Calculated properties

Compound, Space group, Method, Result
PtV5, C2/m, r2SCAN meta-GGA, electron occupation of the 3d subshell per vanadium atom 4.0; occupied V 3d band centre relative to E_F -1.67 eV; electron occupation of the 5d subshell per platinum atom 8.8; occupied Pt 5d band centre relative to E_F -4.83 eV
Al4Ga3W2, C2/m, r2SCAN meta-GGA, electron occupation of the 3p subshell per aluminum atom 2.1; occupied Al 3p band centre relative to E_F -4.69 eV
TiTe2, R-3m, r²SCAN+rVV10, electron occupation of the 3d subshell per titanium atom 2.8; occupied Ti 3d band centre relative to E_F -2.39 eV; electron occupation of the 5s subshell per tellurium atom 1.8; occupied Te 5s band centre relative to E_F -11.17 eV; electron occupation of the 5p subshell per tellurium atom 4.4; occupied Te 5p band centre relative to E_F -2.76 eV
C17H18N4S, P-1, r²SCAN+rVV10, electron occupation of the 2p subshell per carbon atom 2.8; centre of gravity of the occupied C 2p states with respect to the top of the valence band -5.00 eV; electron occupation of the 1s subshell per hydrogen atom 0.7; centre of gravity of the occupied H 1s states with respect to the top of the valence band -5.93 eV; electron occupation of the 2p subshell per nitrogen atom 3.4; centre of gravity of the occupied N 2p states with respect to the top of the valence band -5.46 eV
rock-salt PbPo, -, r²SCAN+rVV10, electron occupation of the 6s subshell per lead atom 1.9; centre of gravity of the occupied Pb 6s states with respect to the top of the valence band -7.83 eV; electron occupation of the 6p subshell per lead atom 1.9; centre of gravity of the occupied Pb 6p states with respect to the top of the valence band -2.74 eV; electron occupation of the 6p subshell per polonium atom 4.3; centre of gravity of the occupied Po 6p states with respect to the top of the valence band -1.90 eV
Sr2Zn3In4Ga, P-4m2, r2SCAN meta-GGA, electron occupation of the 3d subshell per zinc atom 10; occupied Zn 3d band centre relative to E_F -7.52 eV; electron occupation of the 5s subshell per indium atom 1.4; occupied In 5s band centre relative to E_F -5.66 eV; electron occupation of the 5p subshell per indium atom 2.8; occupied In 5p band centre relative to E_F -2.55 eV
CuTi5Sb3, P63/mcm, r2SCAN meta-GGA, electron occupation of the 3d subshell per titanium atom 3.1; occupied Ti 3d band centre relative to E_F -1.68 eV; electron occupation of the 3d subshell per copper atom 9.6; occupied Cu 3d band centre relative to E_F -3.39 eV; electron occupation of the 5s subshell per antimony atom 1.5; occupied Sb 5s band centre relative to E_F -10.52 eV
Ga3Zn4Ba2Ge, P-4m2, r2SCAN meta-GGA, electron occupation of the 5p subshell per barium atom 6.0; occupied Ba 5p band centre relative to E_F -13.28 eV; electron occupation of the 3d subshell per zinc atom 10; occupied Zn 3d band centre relative to E_F -7.29 eV; electron occupation of the 4s subshell per gallium atom 1.6; occupied Ga 4s band centre relative to E_F -5.93 eV
Sn3BaCs4Se9, R3, r²SCAN+rVV10, electron occupation of the 5p subshell per tin atom 2.1; electron occupation of the 4p subshell per selenium atom 4.8; centre of gravity of the occupied Se 4p states with respect to the top of the valence band -1.27 eV
PbLiCsSe2, C2/m, r²SCAN+rVV10, electron occupation of the 5p subshell per cesium atom 6.0; centre of gravity of the occupied Cs 5p states with respect to the top of the valence band -8.48 eV; electron occupation of the 6s subshell per lead atom 1.9; centre of gravity of the occupied Pb 6s states with respect to the top of the valence band -7.19 eV; electron occupation of the 6p subshell per lead atom 1.8; electron occupation of the 4p subshell per selenium atom 5.0
HfTl2Te3O12, R-3m, r2SCAN meta-GGA, electron occupation of the 5s subshell per tellurium atom 0.7; centre of gravity of the occupied Te 5s states with respect to the top of the valence band -9.71 eV; electron occupation of the 5p subshell per tellurium atom 1.2; centre of gravity of the occupied Te 5p states with respect to the top of the valence band -5.61 eV; electron occupation of the 2p subshell per oxygen atom 5.0; centre of gravity of the occupied O 2p states with respect to the top of the valence band -2.24 eV
AlInPb2S5, Cmc21, r2SCAN meta-GGA, electron occupation of the 3p subshell per aluminum atom 1.6; electron occupation of the 3p subshell per sulfur atom 4.7; centre of gravity of the occupied S 3p states with respect to the top of the valence band -2.34 eV
KCmGeS4, P21, r²SCAN+rVV10, electron occupation of the 3p subshell per potassium atom 6.0; centre of gravity of the occupied K 3p states with respect to the top of the valence band -12.83 eV; Cm 6d PDOS per atom integrated over occupied states 1.8; Cm 5f PDOS per atom integrated over occupied states 7.1; occupied Cm 5f band center relative to the VBM -2.19 eV; electron occupation of the 4s subshell per germanium atom 1.1
Cr2N9H24I3, P63/mmc, r²SCAN+rVV10, electron occupation of the 3d subshell per chromium atom 4.3; centre of gravity of the occupied Cr 3d states with respect to the top of the valence band -1.47 eV; electron occupation of the 2p subshell per nitrogen atom 4.3; centre of gravity of the occupied N 2p states with respect to the top of the valence band -5.54 eV; electron occupation of the 1s subshell per hydrogen atom 0.5; centre of gravity of the occupied H 1s states with respect to the top of the valence band -7.20 eV
SnPd3Sc, Cmcm, r2SCAN meta-GGA, electron occupation of the 5p subshell per tin atom 2.9; occupied Sn 5p band centre relative to E_F -3.56 eV
Ru2PdCsO8, C2/m, r2SCAN meta-GGA, electron occupation of the 5p subshell per cesium atom 6.0; centre of gravity of the occupied Cs 5p states with respect to the top of the valence band -7.88 eV; electron occupation of the 4d subshell per palladium atom 8.2; centre of gravity of the occupied Pd 4d states with respect to the top of the valence band -3.23 eV; electron occupation of the 4d subshell per ruthenium atom 5.4; centre of gravity of the occupied Ru 4d states with respect to the top of the valence band -6.08 eV
SiOCl2, P-1, r²SCAN+rVV10, electron occupation of the 3p subshell per silicon atom 1.0; centre of gravity of the occupied Si 3p states with respect to the top of the valence band -4.13 eV; electron occupation of the 2p subshell per oxygen atom 5.2; centre of gravity of the occupied O 2p states with respect to the top of the valence band -3.54 eV; electron occupation of the 3p subshell per chlorine atom 5.3; centre of gravity of the occupied Cl 3p states with respect to the top of the valence band -1.50 eV
La6Se5, C2/m, r²SCAN+rVV10, electron occupation of the 5d subshell per lanthanum atom 2.1; occupied La 5d band centre relative to E_F -2.74 eV; electron occupation of the 4f subshell per lanthanum atom 0.2; occupied La 4f band centre relative to E_F -2.32 eV; electron occupation of the 4p subshell per selenium atom 4.4; occupied Se 4p band centre relative to E_F -4.44 eV
FrLiPbO3, P21/m, r2SCAN meta-GGA, electron occupation of the 6s subshell per lead atom 1.0; centre of gravity of the occupied Pb 6s states with respect to the top of the valence band -6.46 eV; electron occupation of the 6p subshell per lead atom 0.9; centre of gravity of the occupied Pb 6p states with respect to the top of the valence band -2.69 eV; electron occupation of the 2p subshell per oxygen atom 5.1; centre of gravity of the occupied O 2p states with respect to the top of the valence band -1.26 eV
AgMn(SO4)2, C2/m, r²SCAN+U, electron occupation of the 4d subshell per silver atom 9.9; centre of gravity of the occupied Ag 4d states with respect to the top of the valence band -0.95 eV; electron occupation of the 3d subshell per manganese atom 4.9; centre of gravity of the occupied Mn 3d states with respect to the top of the valence band -4.20 eV; electron occupation of the 3p subshell per sulfur atom 1.2; centre of gravity of the occupied S 3p states with respect to the top of the valence band -7.35 eV
CuLaCaSe3, Cmcm, r²SCAN+rVV10, electron occupation of the 5d subshell per lanthanum atom 1.9; electron occupation of the 4f subshell per lanthanum atom 0.2; centre of gravity of the occupied La 4f states with respect to the top of the valence band -1.39 eV; electron occupation of the 3d subshell per copper atom 9.7; centre of gravity of the occupied Cu 3d states with respect to the top of the valence band -1.78 eV; electron occupation of the 4p subshell per selenium atom 4.9
V2Ca3O8, R-3m, r2SCAN meta-GGA, electron occupation of the 3d subshell per vanadium atom 3.0; centre of gravity of the occupied V 3d states with respect to the top of the valence band -3.03 eV; electron occupation of the 2p subshell per oxygen atom 5.0; centre of gravity of the occupied O 2p states with respect to the top of the valence band -1.92 eV
CeBa3Se7, Imm2, r²SCAN+rVV10, electron occupation of the 5p subshell per barium atom 6.0; centre of gravity of the occupied Ba 5p states with respect to the top of the valence band -12.20 eV; electron occupation of the 5d subshell per cerium atom 2.2; electron occupation of the 4f subshell per cerium atom 1.1; centre of gravity of the occupied Ce 4f states with respect to the top of the valence band -0.63 eV; electron occupation of the 4p subshell per selenium atom 4.8
In2CaS4, Cmcm, r2SCAN meta-GGA, electron occupation of the 5s subshell per indium atom 0.9; centre of gravity of the occupied In 5s states with respect to the top of the valence band -5.82 eV; electron occupation of the 5p subshell per indium atom 1.5; electron occupation of the 3p subshell per sulfur atom 4.9; centre of gravity of the occupied S 3p states with respect to the top of the valence band -1.86 eV
Ce2NbWN6, P21/c, r2SCAN meta-GGA, electron occupation of the 5d subshell per tungsten atom 3.4; occupied W 5d band centre relative to E_F -5.04 eV; electron occupation of the 2p subshell per nitrogen atom 4.0; occupied N 2p band centre relative to E_F -3.71 eV
CaSc4Pt5, P4/mmm, r2SCAN meta-GGA, electron occupation of the 3d subshell per scandium atom 1.8; occupied Sc 3d band centre relative to E_F -3.10 eV; electron occupation of the 5d subshell per platinum atom 9.1; occupied Pt 5d band centre relative to E_F -3.64 eV
KNa2NpO5, Immm, r2SCAN meta-GGA, electron occupation of the 3p subshell per potassium atom 6.0; centre of gravity of the occupied K 3p states with respect to the top of the valence band -12.33 eV; electron occupation of the 6d subshell per neptunium atom 1.8; centre of gravity of the occupied Np 6d states with respect to the top of the valence band -3.34 eV; electron occupation of the 5f subshell per neptunium atom 3.6; centre of gravity of the occupied Np 5f states with respect to the top of the valence band -2.05 eV
C20H30Cl2MnN8O4, P-1, r²SCAN+rVV10, electron occupation of the 2p subshell per nitrogen atom 2.9; centre of gravity of the occupied N 2p states with respect to the top of the valence band -7.00 eV; electron occupation of the 1s subshell per hydrogen atom 0.6; centre of gravity of the occupied H 1s states with respect to the top of the valence band -6.38 eV; electron occupation of the 3p subshell per chlorine atom 5.7; centre of gravity of the occupied Cl 3p states with respect to the top of the valence band -2.73 eV
Sn5In7Ba, Imm2, r2SCAN meta-GGA, electron occupation of the 5s subshell per tin atom 1.6; occupied Sn 5s band centre relative to E_F -6.62 eV; electron occupation of the 5p subshell per tin atom 2.5; occupied Sn 5p band centre relative to E_F -3.06 eV
PdZrMgSc, P4mm, r2SCAN meta-GGA, electron occupation of the 3d subshell per scandium atom 1.8; occupied Sc 3d band centre relative to E_F -1.41 eV; electron occupation of the 4d subshell per zirconium atom 3.3; occupied Zr 4d band centre relative to E_F -0.95 eV; electron occupation of the 4d subshell per palladium atom 9.5; occupied Pd 4d band centre relative to E_F -3.44 eV
C30H28O4S4, P-1, r²SCAN+rVV10, electron occupation of the 3p subshell per sulfur atom 3.9; centre of gravity of the occupied S 3p states with respect to the top of the valence band -3.03 eV
open-framework Si (Si24), -, r2SCAN meta-GGA, electron occupation of the 3p subshell per silicon atom 2.8; centre of gravity of the occupied Si 3p states with respect to the top of the valence band -3.71 eV